Simulation summary

At the HSE06 ΔSCF on r²SCAN+rVV10 geometries level, a surface O atom (bonded to H and Zn, and to Zn of the adsorbate; 0.6 Å above the adsorbate-free surface's top heavy atom) beside the adsorbed product of the step O-ZnEt* + N2O → O-Zn(OEt)* + N2 (earlier: ZnEt2 binds at O-H and loses Et as C2H6) on hydroxylated wurtzite ZnO(0001) (5.6 bridging OH/nm²) (coverage 0.92 per nm²) (remark: its lab check passed, but had no case like this; the slab has an unscreened polarization field; the slab's own field lowers the top's lines by roughly 0.2 eV against the substrate's; the product may have lower forms) shows an E_B(O 1s) (adsorbate-free surface E_vac = 0, calibrated to one experimental line) of 534.81 eV and an O 1s core-level shift with respect to the substrate line of 1.69 eV.

According to r²SCAN ΔSCF on r²SCAN+rVV10 geometries, an O atom (bonded to Ru, and to Hf of the surface) of intact adsorbed RuO4 on monoclinic HfO2(001) hydroxylated to 7.6 bridged OH groups/nm² (coverage 0.95 per nm²) (remark: its lab check passed, but had no case like this; less sure, as electrons probably drifted into a level that the hole pulls down) has an E_B(O 1s) (adsorbate-free surface E_vac = 0, calibrated to one experimental line) of 537.07 eV, an O 1s core-level shift with respect to the substrate line of 1.77 eV and an O 1s XPS shift due to final-state effects, measured from the substrate's own peak of -0.86 eV.

According to HSE06 ΔSCF on r²SCAN+rVV10 geometries, an O atom (in a molecule with no bond to the surface; bonded to C and Si; one of 4 alike) of intact adsorbed Si(OEt)4 on TMS-functionalized α-cristobalite SiO2(101) with 2.4 O-TMS and 2.4 OH per nm² (coverage 0.61 per nm²) (remark: its lab check passed, but had no case like this; one of several forms of this termination) has an E_B(O 1s) (adsorbate-free surface E_vac = 0, calibrated to one experimental line) of 537.21 eV and an O 1s core-level shift with respect to the substrate line of -0.02 eV.

At the HSE06 ΔSCF on r²SCAN+rVV10 geometries level, an O atom (in HO4Ru; bonded to Ru, and to 2 Si of the surface) of reacted RuO4 (split into HO3Ru (with H from the slab, on Si) and O (on Si)) on H-terminated Si(110) (one H per top-layer Si atom) (coverage 0.80 per nm²) (remark: its lab check passed, but had no case like this; other products may be lower) shows an E_B(O 1s) (adsorbate-free surface E_vac = 0, calibrated to one experimental line) of 535.74 eV.

According to RPBE ΔSCF on r²SCAN+rVV10 geometries, an O atom (in OH; bonded to H, and to 3 Ta of the surface; one of 2 alike) of reacted H2O2 (split into 2 × OH (on Ta)) on clean (110) surface of tantalum (coverage 0.81 per nm²) (remark: other products may be lower) has a BE(O 1s) relative to the Fermi edge with single-line experimental calibration of 532.77 eV.

At the RPBE ΔSCF on r²SCAN+rVV10 geometries level, an O atom (bonded to C and Si; O-C 1.47 Å, O-Si 1.66 Å) of intact adsorbed Si(OEt)4 on clean (111) surface of aluminum (coverage 0.91 per nm²) (remark: its lab check passed, but had no case like this; the hole is probably overscreened in this small cell) shows a BE(O 1s) relative to the Fermi edge with single-line experimental calibration of 533.45 eV.

At the HSE06 ΔSCF on r²SCAN+rVV10 geometries level, a surface O atom (bonded to Al, and to Si of the adsorbate; level with the adsorbate-free surface's top heavy atom) beside the adsorbed product of the step O-H* + SiH3(NiPr2) → O-SiH3* + HNiPr2 on hydroxyl-covered α-Al2O3(0001) bearing 5.1 bridging and 5.1 terminal OH per nm² (coverage 0.73 per nm²) (remark: its lab check passed, but had no case like this; the product may have lower forms) shows an E_B(O 1s) (adsorbate-free surface E_vac = 0, calibrated to one experimental line) of 536.54 eV and an O 1s core-level shift with respect to the substrate line of 0.06 eV.

According to r²SCAN ΔSCF on r²SCAN+rVV10 geometries, a surface O atom (bonded to In, and to B of the adsorbate; 0.1 Å above the adsorbate-free surface's top heavy atom) beside the adsorbed product of the step O-BCl2* + H2O → O-BCl(OH)* + HCl (earlier: BCl3 binds at O-H and loses Cl as HCl) on amorphous InGaZnO4 surface at a coverage of 6.9 OH per nm² (coverage 0.86 per nm²) (remark: its lab check passed, but had no case like this; one small patch, and a learned potential made the glass; the surface is metastable, as it has a lower form; the product may have lower forms) has an E_B(O 1s) (adsorbate-free surface E_vac = 0, calibrated to one experimental line) of 535.47 eV, an O 1s core-level shift with respect to the substrate line of 0.93 eV, an O 1s XPS shift due to initial-state effects, measured from the substrate's own peak of -0.20 eV and an O 1s XPS shift due to final-state effects, measured from the substrate's own peak of 1.13 eV.

According to r²SCAN ΔSCF on r²SCAN+rVV10 geometries, an O atom (in C11H10Co2O5; bonded to C, and to 3 Mo of the surface) of the adsorbed product of the step CCTBA → CO* + C11H10Co2O5* (CCTBA dissociates at its Co-C bond) on clean (110) surface of molybdenum (coverage 0.89 per nm²) (remark: its lab check passed, but had no case like this; the product may have lower forms) has a BE(O 1s) relative to the Fermi edge with single-line experimental calibration of 531.90 eV.

According to r²SCAN ΔSCF on r²SCAN+rVV10 geometries, an O atom (bonded to C, and to Cu of the surface; accepting an H bond from O) of intact adsorbed acetylacetone (enol) on clean Cu2O(111) (coverage 0.81 per nm²) (remark: its lab check passed, but had no case like this; another termination may be more stable; the surface is metastable, as it has a lower form; includes a rearrangement of the slab; less sure, as electrons probably drifted into a level that the hole pulls down) has an E_B(O 1s) (adsorbate-free surface E_vac = 0, calibrated to one experimental line) of 537.50 eV, an O 1s core-level shift with respect to the substrate line of 1.77 eV and an O 1s XPS shift due to final-state effects, measured from the substrate's own peak of 1.26 eV.

According to PBEsol ΔSCF on r²SCAN+rVV10 geometries, a surface O atom (bonded to 3 La, and to C of the adsorbate; 0.3 Å below the adsorbate-free surface's top heavy atom) beside intact adsorbed acetylacetone (enol) on hydroxylated hexagonal La2O3(0001) (10.0 OH/nm²) (coverage 0.83 per nm²) (remark: its lab check passed, but had no case like this; one of several forms of this termination; the surface is metastable, as it has a lower form; at best metastable, as a reacted form is lower; a bond of the surface opens; a little less sure, as it converged slowly) has an E_B(O 1s) (adsorbate-free surface E_vac = 0, calibrated to one experimental line) of 534.08 eV.

According to HSE06 ΔSCF on r²SCAN+rVV10 geometries, a surface O atom (bonded to Mg, and to C of the adsorbate; 2.2 Å above the adsorbate-free surface's top heavy atom) beside reacted hexafluorobutadiene (split into C4F5 (on Mg and O) and F (on Mg)) on clean MgO(100) (coverage 0.71 per nm²) (remark: its lab check passed, but had no case like this; other products may be lower) has an E_B(O 1s) (adsorbate-free surface E_vac = 0, calibrated to one experimental line) of 536.10 eV and an O 1s core-level shift with respect to the substrate line of 2.41 eV.